With r2SCAN, we obtain for the (100) facet of ZrSi2-type hafnium digermanide (7.6 Å thick film) a surface energy of 1.67 J m-2.
Calculations on ZrAgAl (No. 107) with PBEsol yield a density of states within about 0.2 eV of the Fermi energy of 0.492 states/eV per atom, an average Fermi velocity of 4.367 10⁵ m/s, a G_Hill of 55.29 GPa, an E_Hill of 143.1 GPa, a C11 of 164.4 GPa and a C12 of 88.92 GPa.
With LDA, we obtain for the (010) facet of Ti3C2O (No. 12) (13.6 Å thick film) (remark: doubtful: it includes the strain energy of another functional's geometry) a surface energy of 2.90 J m-2.
Calculations on Ba2NiSbO6 (No. 225) with LDA yield an average volume per atom of 12.3 Å³ per atom.
With HSE06, we obtain for P substituting for O in AlNbO4 (F-43m) (1 in 16) a calculated energy separation between the highest filled and lowest empty states of 2.335 eV and a net spin magnetic moment per cell of 1 Bohr magnetons.
With PBEsol, we obtain for a Pt-for-Pd substitution in YPdGe2 (No. 12) (1 out of 8) (remark: doubtful: the cells may differ in a second way, such as a distortion that only some of them made, so their differences needn't come from the stated change) a density of states within about 0.4 eV of the Fermi energy of 0.324 states/eV per atom.
Calculations on a neutral H interstitial in Pb7Se3Te4 (Cm) (42-atom cell) with r2SCAN yield a largest displacement magnitude among host-lattice atoms of 0.297 angstrom.
With r2SCAN, we obtain for ordered FeSi1.25Ge0.75 (No. 5) an average volume per atom of 15.2 Å³ per atom.
With PET-MAD-S 1.6 (machine-learned potential), we obtain for MgVRu2 (No. 123) a lowest optical-branch frequency at the BZ center (negative for an imaginary mode) of 120.0 cm^-1.
With r2SCAN, we obtain for the (110) facet of Pb6S5 (No. 12) (5.9 Å thick film) a surface energy of 0.28 J m-2.
With rVV10, we obtain for Ge3S2I2 (No. 12) (remark: doubtful) an effective mass of electrons of 0.21 m_0.
Calculations on a neutral Sr vacancy in SrTe2 (No. 140) (supercell size: 48 atoms) with HSE06 yield a calculated maximum bandgap in the neighbourhood of the Fermi energy of 0.791 eV.